## hydroxylated monoclinic ZrO2(001), with 7.5 bridging OH per nm², surface O atom (bonded to 2 Zr, and to Hf of the adsorbate; 0.8 Å below the adsorbate-free surface's top heavy atom; one of 2 alike) beside the adsorbed product of the step O-HfCl3* + H2O → O-HfCl2(OH)* + HCl (earlier: HfCl4 binds at O-H and loses Cl as HCl), coverage 0.93 per nm²
r2SCAN on r2SCAN+rVV10 geometries results
remark: the product may have lower forms
Bader effective charge of oxygen in the ground state: -1.31 e
net Bader charge of the core-ionized oxygen atom, core-hole charge included: -0.81 e
spread of initial-state O 1s binding-energy shifts over like sites (maximum minus minimum): 0.25 eV